At the PET-OMAD-S+D3(BJ) (machine-learned potential) level, Au2Cs2I3Cl3 (Fmm2) (under uniaxial strain of -3.6% in the [001] direction) shows a strain energy per atom of 5.990 meV/atom and a σ (uniaxial, tension positive) of -1.768 GPa.
At the DFT-PBE level, a free-standing 2D crystal of Ga4Te2SeS (-1% uniaxial strain along the shortest lattice vector) shows a calculated electronic band gap of 1.53 eV.